Calculated properties

According to r2SCAN, harmonic, tetragonal strontium scandium oxide (Sr3Sc2O6) (I4/mmm) has a frequency of the lowest-lying optic mode at the Brillouin-zone centre (r²SCAN, imaginary taken as negative) of 69 1/cm, a maximum Γ-point phonon frequency ω_max (r²SCAN, no non-analytic term correction) of 681 1/cm, a min. cell-doubling phonon freq. (r2SCAN, imaginary as negative) of -70 1/cm, a r²SCAN minimum phonon frequency (negative if imaginary, otherwise set to 0) of -70 1/cm and a highest phonon frequency calculated with r2SCAN of 733 1/cm.

At the r2SCAN+rVV10 level, K3BiSe3 (P213) shows a ρ of 4.12 g/cm^3, an energy relative to the most stable decomposition products of -43 meV atom⁻¹ and a cohesive energy (E_coh) of 3.04 eV atom⁻¹.

At the r2SCAN level, orthorhombic GaZn2O2N (Cmc21) shows a G of 63 GPa and a Young's modulus E of 167 GPa.

At the the study of a defect (r2SCAN+rVV10, against HSE06's band edges) level, interstitial H in PbS3 (P21/m) shows a formation energy of the defect with the Fermi level at mid-gap, under growth conditions that favour it of 0.87 eV.

At the r2SCAN level, orthorhombic samarium erbium oxide (SmErO3) (Pnma) shows a ρ of 8.56 g/cm^3 and an energy relative to the most stable decomposition products of 44 meV atom⁻¹.

At the r2SCAN+rVV10 level, orthorhombic cesium gallium phosphide (CsGaP) (Immm) shows a degree of elongation of the equilibrium particle shape of 1.14, a degree of flatness of the equilibrium particle shape of 1.47, a percentage of total facet area from the dominant form in the equilibrium morphology of 42 %, a mean surface energy of the equilibrium morphology of 0.38 J/m2, a formation energy E_f of 5 nm NPs of -0.395 eV atom⁻¹ and a Wadell sphericity of the Wulff polyhedron of 0.895.

At the r2SCAN+rVV10 level, the (01-12) facet of rhombohedral calcium palladium germanide (Ca2Pd3Ge) (R-3m) shows an E_vac − E_F of 3.52 eV.

At the r2SCAN+U level, orthorhombic bismuth niobium molybdenum oxide (BiNb8Mo7O32) (Fmmm) shows a magnetic moment per atom of 0.06 μ_B/atom.

At the r2SCAN level, orthorhombic Ho2Os2Al intermetallic (Immm) shows a B_0 of 128 GPa.

At the r2SCAN level, the (110) facet of Ti3P-type La3Ge shows a surface energy of 0.77 J/m2.

According to r2SCAN, the (001) facet of orthorhombic Na2Ag5Zn5 intermetallic (Pmmm) has an adsorption energy of intact NH3 (r²SCAN) of -0.50 eV.

At the r2SCAN+rVV10 level, cubic strontium metaniobate (SrNb2O6) (Fm-3m) shows a magnetic moment per atom of 0.00 μ_B/atom.

According to r2SCAN, Tm7Ta8AgC16 (P-1) (no spin) has a formation energy per atom of -0.55 eV atom⁻¹.

At the r2SCAN level, tetragonal Co14Au intermetallic (P42/mnm) shows a mean atomic volume of 11.5 Å³/atom.

At the r2SCANh level, monoclinic yttrium bismuth tantalum oxide (YBi3Ta12O36) (Cm) shows a magnetic moment per atom of 0.00 μ_B/atom.

At the r2SCAN level, the (010) surface of Cu6Sn5 (C2/c) shows a surface energy of 0.85 J/m2.

According to r2SCAN, triclinic Ni8Ge16B (P1) (nonmagnetic calculation) has a calculated band-gap energy of 0.00 eV.

According to r2SCAN, harmonic, tetragonal zirconium molybdenum nitride (ZrMoN) (P4/nmm) has a frequency of the lowest-lying optic mode at the Brillouin-zone centre (r²SCAN, imaginary taken as negative) of 138 1/cm, a maximum Γ-point phonon frequency ω_max (r²SCAN, no non-analytic term correction) of 554 1/cm, a min. cell-doubling phonon freq. (r2SCAN, imaginary as negative) of 77 1/cm, a r²SCAN minimum phonon frequency (negative if imaginary, otherwise set to 0) of 0 1/cm, a highest phonon frequency calculated with r2SCAN of 560 1/cm and a mean vibrational frequency from the r²SCAN functional of 297 1/cm.

According to r2SCAN+rVV10, orthorhombic Zr2Cu2Ga3 intermetallic (Cmcm) has a G of 79 GPa and a Young's modulus E of 198 GPa.

At the r2SCAN+rVV10 level, the (310) facet of tetragonal barium calcium titanium oxide (Ba3CaTi4O12) (I4mm) shows a χ (semilocal DFT) of 3.48 eV and an ionisation energy I at the semilocal level of 5.82 eV.

At the r2SCAN level, the (112) facet of orthorhombic lanthanum promethium silicide (LaPm2Si4) (Immm) shows a surface energy of 1.00 J/m2.

According to r2SCAN, tetragonal BaAgTl3 intermetallic (I4mm) has a magnetic moment per atom of 0.00 μ_B/atom.

At the r2SCAN level, Ti4C3 (C2/m) shows a mean atomic volume of 11.5 Å³/atom.

According to r2SCAN, cubic Gd3Ni6In2 intermetallic (Im-3m) has a mean atomic volume of 17.4 Å³/atom.